DFT results

At the HSE level, a regular Si-Si bond with added NH near the interface of Si4O5N2 on Si(001) (distance from interface 1 into the Si: 1.0 Å) (remark: one site in one model; a lower structure may be missing; not checked against measurements) shows an energy released on binding a free NH radical (positive if bound), charge 0 throughout of 5.24 eV, a binding energy (positive if bound) relative to a free NH radical (Fermi level at the VBM of Si) of 5.24 eV, a binding energy (positive if bound) relative to a free NH radical (Fermi level at mid-gap of Si) of 5.24 eV and a binding energy (positive if bound) relative to a free NH radical (Fermi level at the CBM of Si) of 5.24 eV.